{"formula": "diffusion of the interstitial O along the coincidence interface of Al3Sc(111) with two sheets of graphene", "case": "commensurate 3:16 surface cells, θ = 30°, ε(graphene) = 1.8%, 1.8%", "xc": "RPBE+D4", "remark": "the same calculation in r2SCAN missed its lab check; an idealized interface", "defect segregation energy, E_seg, from the Al₃Sc bulk to the boundary (negative for attraction) [eV]": -1.64}
{"formula": "diffusion of the pair of substitutional P and a vacancy on Al sites along the Σ5 (310)[001] symmetric tilt grain boundary in L12 Al3Sc", "xc": "r²SCAN", "remark": "not checked against measurements", "defect segregation energy, E_seg, from the Al₃Sc bulk to the boundary (negative for attraction) [eV]": -2.10}
{"formula": "diffusion of the pair of substitutional Mo and a vacancy on Al sites along the coincidence interface of Al3Sc(111) with O-terminated α-quartz SiO2(0001)", "case": "3:4 coincidence cell, rotation angle 30°, SiO₂ strained by 1.7% and 1.7%", "xc": "r²SCAN", "remark": "this method missed its lab check; an idealized interface; a lower structure may exist", "defect segregation energy, E_seg, from the Al₃Sc bulk to the boundary (negative for attraction) [eV]": -2.13}